Simulation summary

Within DFT-r2SCAN, Li3LaSe3 (R-3) is found to have a volume per atom of 24.1 Å³/atom.